First-principles data

1. ordered Zr0.5Ti0.5WSi4 (space group C222, #21), neutral Si vacancy (V_Si) (next to 9 Si, 1 Ti, 2 W and 2 Zr), 24-atom cell: AM05 DOS within ~0.4 eV of EF 0.331 states/eV per atom